{"formula": "OH-terminated Cu2O(100) (5.6 bridging groups per nm², a model for native Cu oxide) relative to OH-terminated amorphous SiO2 (4.1 groups per nm²)", "case": "initial uptake of HfCl4 after the inhibitor butanethiol (100 Pa; a layer with a one-molecule gap in each cell wherever it stays), precursor gas at 10 Pa", "xc": "transition-state theory on r2SCAN+rVV10 (no better than guessing on published processes)", "remark": "this method missed its lab check on sticking probabilities; first steps on ideal surfaces, not a film's selectivity; one patch of a glass that a learned potential made; the slab has a lower form; this approach missed its lab check on selectivity", "log10 of the uptake rate on oxidised Cu over that on SiO2 at 150 °C": -9.7, "log10 of the uptake rate on oxidised Cu over that on SiO2 at 250 °C": -8.7, "log10 of the uptake rate on oxidised Cu over that on SiO2 at 350 °C": -7.9}